Simulation summary

We ran PW91 on Sr3NAs (Pnma) and found that its electron effective mass m* is 0.14 m_e. When MgPbSe2 (R3m) is calculated with RPBE+U, the electron effective mass m* is 0.55 m_e.